| formula | symmetry | system | method | remark | result |
|---|---|---|---|---|---|
| EI fragmentation TiF + e⁻ → F⁺ + Ti + 2e⁻ in the gas phase | - | - | CCSD(T)//ωB97X-D3(BJ) | not checked against measurements; a ground state's spin is unsure | 0 K thermochemical threshold energy 23.02 eV |
| the gas-phase reaction GeCl4 + NH3 → GeCl3(NH2) + HCl | - | - | ωB97M-V//PBE0-D3(BJ) | not checked against measurements; the barrier from the reactants' complex may be much higher | one-step activation enthalpy at 298 K relative to the separated reactants 67.8 kJ mol⁻¹; single-step activation free energy from separated reactants at 298 K and 1 bar 110 kJ mol⁻¹; single-step activation free energy from separated reactants at 500 K and 1 bar 139 kJ mol⁻¹; single-step activation free energy from separated reactants at 700 K and 1 bar 169 kJ mol⁻¹ |
| 2H-phase WS2 (P63/mmc) with 1.56% As-for-S substitution (dopant concentration 5.7×10²⁰ cm⁻³) | - | neutral impurities arranged periodically in the bulk layered host, at the pure host's r2SCAN+rVV10 lattice constants | r2SCAN on r2SCAN+rVV10 geometries | the same calculation in HSE06 missed its lab check | relative SOC shift of the hole optical mass in the pristine crystal under equivalent rigid-band hole doping 1 % |
| α-Al2O3 | R-3c | S migration by the interstitial mechanism, path: the lowest for long-range travel, charge -2 | DFT-r2SCAN | a rival form or path lies close; not checked against measurements | migration volume ΔV_m = ∂E_m/∂P -1.8 Å^3; rate of change of the diffusion barrier with equibiaxial tensile strain in the (001) plane 61 meV/%; (∂E_m/∂ε)_min over orientations, uniaxial stress along [100], tension positive -42 meV/%; (∂E_m/∂ε)_max over orientations, uniaxial stress along [100], tension positive 117 meV/% |
| gas-phase ion-pair formation e⁻ + ZrF4(NCMe) → ZrF4⁻ + MeCN⁺ + e⁻ | - | NCMe: acetonitrile | ωB97M-V//ωB97X-D3(BJ) | not checked against measurements | 0 K thermochemical threshold energy 12.07 eV |
| amorphous SiO2 with 4.1 OH per nm² | - | reaction O-H* + Zr(NMe2)4 → O-Zr(NMe2)3* + HNMe2 (with further changes of bonds; Zr(NMe2)4 = tetrakis(dimethylamido)zirconium), 1.45 nm² cell | r2SCAN+rVV10 | not checked against measurements; one patch of a glass that a learned potential made; other bonds change too; the slab has a lower form | reaction energy from the separated reactants to the adsorbed products -3.31 eV; ΔE_rxn (separated reactants → separated products) -2.03 eV; desorption energy E_des of the gas-phase product 1.28 eV |
| Ru on Pd's site in free-standing monolayer PdSe2 (pentagonal) | - | - | r2SCAN+rVV10 | a lower bound, as the guest's own compounds aren't counted; not checked against measurements | neutral defect formation energy under Se-rich conditions, with μ_Ru referenced to hcp Ru 1.21 eV; neutral defect formation energy under Pd-rich conditions, with μ_Ru referenced to hcp Ru 1.72 eV |
| Rh adatom on the B20 RhSi(110) slab terminated by a layer of Si atoms | - | unreconstructed, termination with the lowest surface energy | DFT-r2SCAN | this method missed its lab check on pure metals' adatoms; uses lower magnetic states in which it wasn't relaxed | migration barrier along [001] 0.67 eV; E_a of diffusion ∥ [001], formation energy included, stoichiometric crystal at 300 °C 1.83 eV; hopping barrier along [001] measured from the deepest metastable state on the hop path 0.46 eV |
| interstitial C at the Σ7 (321)[-111] symmetric tilt grain boundary in CsCl-type NiAl | - | 1.09 solute atoms per nm² | DFT-PBEsol | not checked against measurements | segregation energy relative to the equivalent site in bulk NiAl (negative if bound), most stable site -1.76 eV |
| bare NiSi(010), in the setting Pnma, whose b is the shortest axis | - | C atom (bonded to H and 2 C, and to Si of the surface; one of 2 alike) of intact adsorbed NiCp2, coverage 0.89 per nm² | RPBE ΔSCF on r2SCAN+rVV10 geometries | not checked against measurements; the thin slab distorts; the surface is metastable, as it has a lower form; partly dissociated, with a bond stretched by over 18% | work-function-corrected C 1s binding energy shift vs. C with 4 bonded H neighbours in CH4 vapour (Φ of the adsorbate-free surface added) -2.32 eV |
| an isolated pair of neutral Mo and Cd atoms | - | lowest electronic state found, relative to the separate atoms | scalar-relativistic ωB97M-V | not checked against measurements | pair interaction energy at an interatomic distance of 2.4 Å 0.613 eV; pair interaction energy at an interatomic distance of 2.6 Å 0.025 eV; pair interaction energy at an interatomic distance of 2.8 Å -0.201 eV |
| monoclinic Au-Al compound AuAl | P2_1/m | Vac_{Al}, unit cell angle β = 92° | DFT-r2SCAN | this method missed its lab check on diffusion in compounds; the path runs obliquely to this direction | energy barrier for defect migration across (100) 0.89 eV; activation energy of diffusion, formation plus migration, across (100), stoichiometric crystal at 300 °C 1.68 eV; energy barrier for defect migration across (001) 0.89 eV; activation energy of diffusion, formation plus migration, across (001), stoichiometric crystal at 300 °C 1.68 eV |
| non-crystalline In-Ga oxide of metal composition In:Ga = 2:1 | - | H atom (neighbours In at 1.83 Å (which has 4 O), In at 1.98 Å (5 O); nearest O at 2.64 and 2.66 Å) at an O vacancy holding one H (charge +1; as H on metal; the missing O was bonded to 2 In and 1 Ga; nearest metals Ga at 1.9 Å, In at 2.0 Å, In at 2.1 Å, Ga at 3.4 Å and In at 3.6 Å) | DFT-r2SCAN | such values missed their lab check, which had only other elements; a learned potential made the glass | ²H NMR quadrupolar coupling parameter C_Q 0.072 MHz; quadrupolar asymmetry 0.12 |
| InGaZnO4 (amorphous, bare surface) | - | O atom (bonded to C, and to Zn of the surface) of intact adsorbed CoCp(CO)2, at a coverage of 0.86/nm² | r2SCAN on r2SCAN+rVV10 geometries | one small patch, and a learned potential made the glass; a bond of the surface opens | ground-state q_Bader(O) -1.25 e; net Bader charge of the core-ionized oxygen atom, core-hole charge included -0.75 e; Bader electron gain ΔN of the adsorbate in response to core ionization (overestimates the transferred charge) 0.30 |
| amorphous In-Ga-Zn-O (In:Ga:Zn = 4:1:1) | - | O atom (bonded to 2 In and 2 Zn at 1.91 to 2.28 Å), sample 4, generated by quenching, no defect introduced | HSE06 on r2SCAN geometries | such values missed their lab check; a learned potential made the glass | oxygen-17 quadrupolar coupling C_Q 2.09 MHz |
| clean (0001) surface of ruthenium | - | reaction C4H9S* + H2 → BuSH + H* at a full inhibitor layer of butanethiol (bound by BuSH → C4H9S* + ½ H2; 5.7 per nm²), 1.57 nm² surface unit cell | RPBE//r2SCAN+rVV10 | r2SCAN+rVV10 missed its lab check on layers' densities and losses | reaction energy from the separated reactants to the adsorbed products 0.91 eV; ΔE_rxn (separated reactants → separated products) -0.63 eV; desorption energy E_des of the gas-phase product -1.54 eV |